Simulation summary

K2NaLiSe2 (Ibam) by r²SCAN+rVV10 → me* 0.29 m0
Ba2AgPuO6 (I4/m) by r2SCAN meta-GGA → me* 9.10 m0